Computed values

When cubic BaMoO3(110) with a tetragonal Mo5Si3(110) overlayer is calculated with r2SCAN+rVV10, the work of separation W_sep is 1.91 J m⁻², the shortest film–substrate distance is 1.73 Å and the contact potential difference Φ(Mo5Si3) − Φ(BaMoO3) is 1.25 eV.

When trigonal SnS2(0001) with a hexagonal Hf(0001) overlayer is calculated with r2SCAN+rVV10, the shortest film–substrate distance is 2.46 Å and the interface dipole potential is -1.55 eV.

We ran r2SCAN+rVV10 with HSE06 band edges on monoclinic TaSb2(10-1) deposited on rhombohedral ScBO3(10-14) (remark: this method failed a lab check: a barrier's change between two metals on one substrate) and found that its n-type barrier height is 3.26 eV and its p-type barrier height is 3.05 eV.

We ran r2SCAN+rVV10 on cubic Li2AgSb(110) with a trigonal Ta2C(0001) overlayer (remark: this method failed a lab check: work of separation) and found that its work of separation W_sep is 2.69 J m⁻².